DFT results

8H-ZnS (P63mc) (+2.4% biaxial strain in the (11-20) plane) was studied in PBEsol, where its hole mass (harmonic mean over directions) equals 0.400 m_e, its energy relative to the unstrained cell equals 9.058 meV/atom and its mean in-plane stress, positive in tension equals 3.276 GPa. Measurements on unstrained ZnS (phase not stated) find a hole mass of 0.58 m_e.
Within PBEsol, Al3AuO6 (P-1) is found to have a density of 6.163 g/cm³, a mean distance to the nearest neighbour of 1.836 Å, a lattice constant a of 2.971 Å, a lattice constant b of 5.046 Å, a lattice constant c of 6.926 Å and a mean distance from the Al site to its first shell of neighbours of 2.081 Å.
Within PBEsol, MgMnW2O8 (P2) (spins parallel) is found to have a largest spin moment on one atom of 3.868 μB.
Within SOGGA11, Sn3Ge3Se5Te (P4mm) is found to have a volume of 24 Å³/atom.
CoNi2Pt3Al6 (Pm) was studied in PBEsol, where its volume equals 13 Å³/atom.
CdZnTe2 (R3m) (biaxially strained by -3% in the (0001) plane) was studied in HSE06@PBE, where its calculated smallest direct gap equals 1.560 eV.
TbPtC2 (Amm2) (+2% uniaxial strain along [100]) was studied in HSE12s, where its net moment equals 1.5 μB/atom.
Within HSE06, Nb2Co4Si3 (P-3m1) is found to have a calculated band gap of 0.0 eV.